Simulation summary

formula	space group	functional	remark	energy of mixing from CrSb2 and WSb2 in the I4/mcm structure [meV/atom]
tetragonal Cr1 Sb8 W3	#89	SCAN	not the ground state; doubtful: it includes the strain energy of another functional's geometry	-7.882
tetragonal Cr3 Sb8 W1	#89	LDA	doubtful: it includes the strain energy of another functional's geometry	-2.589